{"formula": "potassium cuprate(III)", "sg": "P4/mbm", "xc": "r²SCAN+U", "BTE-calculated LTC along the a axis at 300 K using r2SCAN+U [W/(m·K)]": 3.15, "r2SCAN+U phonon thermal conductivity in the b direction at 300 K from the Boltzmann transport equation [W/(m·K)]": 3.15, "phonon thermal conductivity in the c direction at 300 K from the BTE with r2SCAN+U force constants [W/(m·K)]": 31.09, "lattice thermal conductivity along the most conductive direction at 300 K (BTE, r2SCAN+U) [W/(m·K)]": 31.09, "phonon mean free path at 50% cumulative lattice thermal conductivity at 300 K (BTE, r2SCAN+U) [nm]": 12.8, "r2SCAN+U BTE mean phonon thermal conductivity at 300 K neglecting phonon-isotope scattering [W/(m·K)]": 12.65}
{"formula": "Nd4NiMn3O12", "sg": "P-1", "xc": "r²SCAN+U", "remark": "without scattering by spins", "BTE-calculated LTC along the a axis at 300 K using r2SCAN+U [W/(m·K)]": 6.16, "r2SCAN+U phonon thermal conductivity in the b direction at 300 K from the Boltzmann transport equation [W/(m·K)]": 4.93, "phonon thermal conductivity in the c direction at 300 K from the BTE with r2SCAN+U force constants [W/(m·K)]": 5.92, "lattice thermal conductivity along the most conductive direction at 300 K (BTE, r2SCAN+U) [W/(m·K)]": 6.29, "r2SCAN+U BTE mean phonon thermal conductivity at 300 K neglecting phonon-isotope scattering [W/(m·K)]": 5.72}
{"formula": "ZnNi2O4", "sg": "I41/a", "xc": "r²SCAN+U", "remark": "without scattering by spins", "BTE-calculated LTC along the a axis at 300 K using r2SCAN+U [W/(m·K)]": 21.54, "r2SCAN+U phonon thermal conductivity in the b direction at 300 K from the Boltzmann transport equation [W/(m·K)]": 21.54, "phonon thermal conductivity in the c direction at 300 K from the BTE with r2SCAN+U force constants [W/(m·K)]": 22.82, "lattice thermal conductivity along the most conductive direction at 300 K (BTE, r2SCAN+U) [W/(m·K)]": 22.82, "r2SCAN+U BTE mean phonon thermal conductivity at 300 K neglecting phonon-isotope scattering [W/(m·K)]": 22.55}
{"formula": "Ni2FeF6", "sg": "Pbcn", "xc": "r²SCAN+U", "remark": "without scattering by spins", "BTE-calculated LTC along the a axis at 300 K using r2SCAN+U [W/(m·K)]": 4.17, "r2SCAN+U phonon thermal conductivity in the b direction at 300 K from the Boltzmann transport equation [W/(m·K)]": 5.55, "phonon thermal conductivity in the c direction at 300 K from the BTE with r2SCAN+U force constants [W/(m·K)]": 5.45, "lattice thermal conductivity along the most conductive direction at 300 K (BTE, r2SCAN+U) [W/(m·K)]": 5.55, "r2SCAN+U BTE mean phonon thermal conductivity at 300 K neglecting phonon-isotope scattering [W/(m·K)]": 5.11}
{"formula": "CoGeO3", "sg": "C2/c", "xc": "r²SCAN+U", "remark": "without scattering by spins", "BTE-calculated LTC along the a axis at 300 K using r2SCAN+U [W/(m·K)]": 7.60, "r2SCAN+U phonon thermal conductivity in the b direction at 300 K from the Boltzmann transport equation [W/(m·K)]": 7.32, "phonon thermal conductivity in the c direction at 300 K from the BTE with r2SCAN+U force constants [W/(m·K)]": 11.18, "lattice thermal conductivity along the most conductive direction at 300 K (BTE, r2SCAN+U) [W/(m·K)]": 12.64, "r2SCAN+U BTE mean phonon thermal conductivity at 300 K neglecting phonon-isotope scattering [W/(m·K)]": 9.05}
{"formula": "Pt2TiO6", "sg": "Pbcn", "xc": "r²SCAN+U", "BTE-calculated LTC along the a axis at 300 K using r2SCAN+U [W/(m·K)]": 15.11, "r2SCAN+U phonon thermal conductivity in the b direction at 300 K from the Boltzmann transport equation [W/(m·K)]": 24.64, "phonon thermal conductivity in the c direction at 300 K from the BTE with r2SCAN+U force constants [W/(m·K)]": 30.82, "lattice thermal conductivity along the most conductive direction at 300 K (BTE, r2SCAN+U) [W/(m·K)]": 30.82, "phonon mean free path at 50% cumulative lattice thermal conductivity at 300 K (BTE, r2SCAN+U) [nm]": 123.6, "r2SCAN+U BTE mean phonon thermal conductivity at 300 K neglecting phonon-isotope scattering [W/(m·K)]": 23.83}
{"formula": "SrCuO2", "sg": "Cmcm", "xc": "r²SCAN+U", "remark": "without scattering by spins", "BTE-calculated LTC along the a axis at 300 K using r2SCAN+U [W/(m·K)]": 5.23, "r2SCAN+U phonon thermal conductivity in the b direction at 300 K from the Boltzmann transport equation [W/(m·K)]": 6.36, "phonon thermal conductivity in the c direction at 300 K from the BTE with r2SCAN+U force constants [W/(m·K)]": 11.27, "lattice thermal conductivity along the most conductive direction at 300 K (BTE, r2SCAN+U) [W/(m·K)]": 11.27, "r2SCAN+U BTE mean phonon thermal conductivity at 300 K neglecting phonon-isotope scattering [W/(m·K)]": 7.65}
{"formula": "Mg2NiO3", "sg": "C2/m", "xc": "r²SCAN+U", "remark": "without scattering by spins", "BTE-calculated LTC along the a axis at 300 K using r2SCAN+U [W/(m·K)]": 26.45, "r2SCAN+U phonon thermal conductivity in the b direction at 300 K from the Boltzmann transport equation [W/(m·K)]": 22.61, "phonon thermal conductivity in the c direction at 300 K from the BTE with r2SCAN+U force constants [W/(m·K)]": 24.86, "lattice thermal conductivity along the most conductive direction at 300 K (BTE, r2SCAN+U) [W/(m·K)]": 27.02, "r2SCAN+U BTE mean phonon thermal conductivity at 300 K neglecting phonon-isotope scattering [W/(m·K)]": 25.40}
{"formula": "Bi2CuO4", "sg": "P4/ncc", "xc": "r²SCAN+U", "remark": "without scattering by spins", "BTE-calculated LTC along the a axis at 300 K using r2SCAN+U [W/(m·K)]": 4.64, "r2SCAN+U phonon thermal conductivity in the b direction at 300 K from the Boltzmann transport equation [W/(m·K)]": 4.64, "phonon thermal conductivity in the c direction at 300 K from the BTE with r2SCAN+U force constants [W/(m·K)]": 5.69, "lattice thermal conductivity along the most conductive direction at 300 K (BTE, r2SCAN+U) [W/(m·K)]": 5.69, "r2SCAN+U BTE mean phonon thermal conductivity at 300 K neglecting phonon-isotope scattering [W/(m·K)]": 5.00}
{"formula": "KGaV2O7", "sg": "P21", "xc": "r²SCAN+U", "BTE-calculated LTC along the a axis at 300 K using r2SCAN+U [W/(m·K)]": 1.35, "r2SCAN+U phonon thermal conductivity in the b direction at 300 K from the Boltzmann transport equation [W/(m·K)]": 1.39, "phonon thermal conductivity in the c direction at 300 K from the BTE with r2SCAN+U force constants [W/(m·K)]": 0.46, "lattice thermal conductivity along the most conductive direction at 300 K (BTE, r2SCAN+U) [W/(m·K)]": 1.39, "phonon mean free path at 50% cumulative lattice thermal conductivity at 300 K (BTE, r2SCAN+U) [nm]": 9.9, "r2SCAN+U BTE mean phonon thermal conductivity at 300 K neglecting phonon-isotope scattering [W/(m·K)]": 1.06}
{"formula": "Ba2MnTaO6", "sg": "I4/mmm", "xc": "r²SCAN+U", "remark": "without scattering by spins", "BTE-calculated LTC along the a axis at 300 K using r2SCAN+U [W/(m·K)]": 7.64, "r2SCAN+U phonon thermal conductivity in the b direction at 300 K from the Boltzmann transport equation [W/(m·K)]": 7.64, "phonon thermal conductivity in the c direction at 300 K from the BTE with r2SCAN+U force constants [W/(m·K)]": 5.28, "lattice thermal conductivity along the most conductive direction at 300 K (BTE, r2SCAN+U) [W/(m·K)]": 7.64, "r2SCAN+U BTE mean phonon thermal conductivity at 300 K neglecting phonon-isotope scattering [W/(m·K)]": 6.88}
{"formula": "BaCr2VO6", "sg": "C2/m", "xc": "r²SCAN+U", "remark": "without scattering by spins", "BTE-calculated LTC along the a axis at 300 K using r2SCAN+U [W/(m·K)]": 12.20, "r2SCAN+U phonon thermal conductivity in the b direction at 300 K from the Boltzmann transport equation [W/(m·K)]": 12.65, "phonon thermal conductivity in the c direction at 300 K from the BTE with r2SCAN+U force constants [W/(m·K)]": 5.70, "lattice thermal conductivity along the most conductive direction at 300 K (BTE, r2SCAN+U) [W/(m·K)]": 12.65, "r2SCAN+U BTE mean phonon thermal conductivity at 300 K neglecting phonon-isotope scattering [W/(m·K)]": 10.16}
{"formula": "Hg-1234 (Ba2Ca3Cu4HgO10)", "xc": "r²SCAN+U", "remark": "without scattering by spins", "BTE-calculated LTC along the a axis at 300 K using r2SCAN+U [W/(m·K)]": 4.68, "r2SCAN+U phonon thermal conductivity in the b direction at 300 K from the Boltzmann transport equation [W/(m·K)]": 4.68, "phonon thermal conductivity in the c direction at 300 K from the BTE with r2SCAN+U force constants [W/(m·K)]": 1.67, "lattice thermal conductivity along the most conductive direction at 300 K (BTE, r2SCAN+U) [W/(m·K)]": 4.68, "r2SCAN+U BTE mean phonon thermal conductivity at 300 K neglecting phonon-isotope scattering [W/(m·K)]": 3.72}
{"formula": "Ba3CdCo2O6", "sg": "Pnma", "xc": "r²SCAN+U", "remark": "without scattering by spins", "BTE-calculated LTC along the a axis at 300 K using r2SCAN+U [W/(m·K)]": 1.86, "r2SCAN+U phonon thermal conductivity in the b direction at 300 K from the Boltzmann transport equation [W/(m·K)]": 1.90, "phonon thermal conductivity in the c direction at 300 K from the BTE with r2SCAN+U force constants [W/(m·K)]": 1.30, "lattice thermal conductivity along the most conductive direction at 300 K (BTE, r2SCAN+U) [W/(m·K)]": 1.90, "r2SCAN+U BTE mean phonon thermal conductivity at 300 K neglecting phonon-isotope scattering [W/(m·K)]": 1.70}
{"formula": "AgMnF6", "sg": "P-1", "xc": "r²SCAN+U", "remark": "without scattering by spins", "BTE-calculated LTC along the a axis at 300 K using r2SCAN+U [W/(m·K)]": 3.27, "r2SCAN+U phonon thermal conductivity in the b direction at 300 K from the Boltzmann transport equation [W/(m·K)]": 2.53, "phonon thermal conductivity in the c direction at 300 K from the BTE with r2SCAN+U force constants [W/(m·K)]": 3.60, "lattice thermal conductivity along the most conductive direction at 300 K (BTE, r2SCAN+U) [W/(m·K)]": 3.66, "r2SCAN+U BTE mean phonon thermal conductivity at 300 K neglecting phonon-isotope scattering [W/(m·K)]": 2.96}
{"formula": "TbBiV2W2O12", "sg": "Pc", "xc": "r²SCAN+U", "remark": "without scattering by spins", "BTE-calculated LTC along the a axis at 300 K using r2SCAN+U [W/(m·K)]": 4.00, "r2SCAN+U phonon thermal conductivity in the b direction at 300 K from the Boltzmann transport equation [W/(m·K)]": 3.22, "phonon thermal conductivity in the c direction at 300 K from the BTE with r2SCAN+U force constants [W/(m·K)]": 2.85, "lattice thermal conductivity along the most conductive direction at 300 K (BTE, r2SCAN+U) [W/(m·K)]": 4.00, "r2SCAN+U BTE mean phonon thermal conductivity at 300 K neglecting phonon-isotope scattering [W/(m·K)]": 3.36}
{"formula": "SrW2O6", "sg": "C2/m", "xc": "r²SCAN+U", "remark": "without scattering by spins", "BTE-calculated LTC along the a axis at 300 K using r2SCAN+U [W/(m·K)]": 5.17, "r2SCAN+U phonon thermal conductivity in the b direction at 300 K from the Boltzmann transport equation [W/(m·K)]": 5.79, "phonon thermal conductivity in the c direction at 300 K from the BTE with r2SCAN+U force constants [W/(m·K)]": 3.07, "lattice thermal conductivity along the most conductive direction at 300 K (BTE, r2SCAN+U) [W/(m·K)]": 5.79, "r2SCAN+U BTE mean phonon thermal conductivity at 300 K neglecting phonon-isotope scattering [W/(m·K)]": 4.70}
{"formula": "TiTaO4", "sg": "I41md", "xc": "r²SCAN+U", "remark": "without scattering by spins", "BTE-calculated LTC along the a axis at 300 K using r2SCAN+U [W/(m·K)]": 10.10, "r2SCAN+U phonon thermal conductivity in the b direction at 300 K from the Boltzmann transport equation [W/(m·K)]": 10.10, "phonon thermal conductivity in the c direction at 300 K from the BTE with r2SCAN+U force constants [W/(m·K)]": 9.00, "lattice thermal conductivity along the most conductive direction at 300 K (BTE, r2SCAN+U) [W/(m·K)]": 10.10, "r2SCAN+U BTE mean phonon thermal conductivity at 300 K neglecting phonon-isotope scattering [W/(m·K)]": 9.76}
{"formula": "Na3AgCu4O8", "sg": "Pmm2", "xc": "r²SCAN+U", "BTE-calculated LTC along the a axis at 300 K using r2SCAN+U [W/(m·K)]": 1.73, "r2SCAN+U phonon thermal conductivity in the b direction at 300 K from the Boltzmann transport equation [W/(m·K)]": 7.44, "phonon thermal conductivity in the c direction at 300 K from the BTE with r2SCAN+U force constants [W/(m·K)]": 1.38, "lattice thermal conductivity along the most conductive direction at 300 K (BTE, r2SCAN+U) [W/(m·K)]": 7.44, "phonon mean free path at 50% cumulative lattice thermal conductivity at 300 K (BTE, r2SCAN+U) [nm]": 3.7, "r2SCAN+U BTE mean phonon thermal conductivity at 300 K neglecting phonon-isotope scattering [W/(m·K)]": 3.56}
{"formula": "γ-cobalt metavanadate", "sg": "P-1", "xc": "r²SCAN+U", "remark": "without scattering by spins", "BTE-calculated LTC along the a axis at 300 K using r2SCAN+U [W/(m·K)]": 4.81, "r2SCAN+U phonon thermal conductivity in the b direction at 300 K from the Boltzmann transport equation [W/(m·K)]": 4.60, "phonon thermal conductivity in the c direction at 300 K from the BTE with r2SCAN+U force constants [W/(m·K)]": 4.77, "lattice thermal conductivity along the most conductive direction at 300 K (BTE, r2SCAN+U) [W/(m·K)]": 5.52, "r2SCAN+U BTE mean phonon thermal conductivity at 300 K neglecting phonon-isotope scattering [W/(m·K)]": 4.68}
{"formula": "Mn2Ge3O8", "sg": "C2/m", "xc": "r²SCAN+U", "remark": "without scattering by spins", "BTE-calculated LTC along the a axis at 300 K using r2SCAN+U [W/(m·K)]": 9.51, "r2SCAN+U phonon thermal conductivity in the b direction at 300 K from the Boltzmann transport equation [W/(m·K)]": 10.85, "phonon thermal conductivity in the c direction at 300 K from the BTE with r2SCAN+U force constants [W/(m·K)]": 13.60, "lattice thermal conductivity along the most conductive direction at 300 K (BTE, r2SCAN+U) [W/(m·K)]": 13.69, "r2SCAN+U BTE mean phonon thermal conductivity at 300 K neglecting phonon-isotope scattering [W/(m·K)]": 11.08}
{"formula": "BiCoTeO6", "sg": "P-31c", "xc": "r²SCAN+U", "BTE-calculated LTC along the a axis at 300 K using r2SCAN+U [W/(m·K)]": 9.11, "r2SCAN+U phonon thermal conductivity in the b direction at 300 K from the Boltzmann transport equation [W/(m·K)]": 9.11, "phonon thermal conductivity in the c direction at 300 K from the BTE with r2SCAN+U force constants [W/(m·K)]": 6.11, "lattice thermal conductivity along the most conductive direction at 300 K (BTE, r2SCAN+U) [W/(m·K)]": 9.11, "phonon mean free path at 50% cumulative lattice thermal conductivity at 300 K (BTE, r2SCAN+U) [nm]": 23.7, "r2SCAN+U BTE mean phonon thermal conductivity at 300 K neglecting phonon-isotope scattering [W/(m·K)]": 8.16}
{"formula": "Mn2InO5", "sg": "Pbam", "xc": "r²SCAN+U", "remark": "without scattering by spins", "BTE-calculated LTC along the a axis at 300 K using r2SCAN+U [W/(m·K)]": 3.88, "r2SCAN+U phonon thermal conductivity in the b direction at 300 K from the Boltzmann transport equation [W/(m·K)]": 5.13, "phonon thermal conductivity in the c direction at 300 K from the BTE with r2SCAN+U force constants [W/(m·K)]": 7.35, "lattice thermal conductivity along the most conductive direction at 300 K (BTE, r2SCAN+U) [W/(m·K)]": 7.35, "r2SCAN+U BTE mean phonon thermal conductivity at 300 K neglecting phonon-isotope scattering [W/(m·K)]": 5.50}